Simulation summary

P on Si's site with added H near the interface of nitrided SiO2 on the polar faces of 4H-SiC, nitrided SiO2/4H-SiC interface 1 (Si face, (0001)), 0.7 Å into the 4H-SiC / hybrid DFT (HSE06) (remark: one site in one model) / net spin moment (charge state +2): 0.00 μB
trivalent silicon center (three Si-Si back bonds) plus added chlorine near the (001) Si/HfSiO4 boundary, distance from interface 1 0.7 Å, within Si, upper (001) face adjoining HfSiO4 / hybrid DFT (HSE06) (remark: one site in one model) / net spin moment (charge state 0): 0.00 μB / length of the Cl atom's shortest bond, to Si (charge state 0): 2.062 Å / intrinsic atomic orbital (IAO) charge of the Cl atom (charge state 0): -0.24 e